First-principles data

Compound; Symmetry; Functional; Theoretical band gap in the presence of spin-orbit coupling [eV]
YBiTe; P4/nmm; hybrid DFT (HSE06); 0.00
Ti₂Fe₂Ir₂ZnAl; P-4m2, No. 115; DFT (r2SCAN); 0.00
Rb₄KTl₃Cl₈ (rubidium potassium thallium chloride); R-3m, No. 166; hybrid DFT (HSE06); 4.58
HfTiNb intermetallic; C2/m, No. 12; DFT (r2SCAN); 0.00
LuHI; R-3m; r²SCAN+rVV10; 0.00
CaAuSi₂ (calcium gold silicide); P2₁/m, No. 11; DFT (r2SCAN); 0.00
Ba₃Pt₄In₂Ga₂ intermetallic; P-3m1, No. 164; DFT (r2SCAN); 0.00
Rh2AuIn; P4/mmm; DFT (r2SCAN); 0.00
Au4InBi; F-43m; hybrid DFT (HSE06); 0.00
AcAgHg intermetallic; P-6m2, No. 187; DFT (r2SCAN); 0.00
Cu₃Mn₃Te₈ (copper manganese telluride); R-3m, No. 166; DFT (r2SCAN); 0.00
Y₂AgSn₃ intermetallic; Fmmm, No. 69; DFT (r2SCAN); 0.00